Computed values

According to r2SCAN on r2SCAN+rVV10 geometries, an unsupported (001) nanosheet comprising 3 cationic layers of t-HfO2 (P42/nmc) (indices in the a, b, c = 3.6, 3.6, 5.2 Å setting, adsorbate-free, no symmetry breaking allowed) (remark: not checked against measurements; keeps its phase only while its symmetry is held) has a surface energy (mean of both faces) of 1.44 J/m2, an energy relative to the bulk monoclinic (P21/c) phase of 910.4 meV per cation and a magnitude of the difference between its faces' vacuum levels of 0.00 eV.

According to PBEsol on r2SCAN+rVV10 geometries, a nonpolar o-phase (Pbcn) ZrO2 (011) film with 5 layers of metal ions and vacuum on both sides (indexing cell: 5.0 × 5.6 × 5.2 Å, adsorbates: none) (remark: not checked against measurements; the Pbcn crystal isn't quite a minimum; it may have no barrier to the lower form; only metastable) has a surface energy (mean of both faces) of 1.59 J/m2, an energy relative to the bulk monoclinic (P21/c) phase of 924.8 meV per cation and a magnitude of the difference between its faces' vacuum levels of 0.00 eV.

At the r2SCAN+rVV10 level, an unsupported 6-cation-layer (111) slab cleaved from ferroelectric o-Hf0.5Zr0.5O2 (Pca21) (2 OH⁻ attached to the positive polar surface and 2 H⁺ to the negative one per 91 Å², 1×2 in-plane supercell, polar c axis, Hf planes alternating with Zr planes) (remark: not checked against measurements) shows a surface energy (mean of both faces, relative to the crystal and free H2O at 0 K) of 1.23 J/m2, an energy relative to the bulk monoclinic (P21/c) phase and free H2O at 0 K of 327.9 meV per cation, an energy of the crystal that it was cut from relative to the bulk monoclinic (P21/c) phase of 38.7 meV per cation and an energy change from the bare film (per pair of charges put on the faces, taking up H2O, negative if favorable) of -2.659 eV.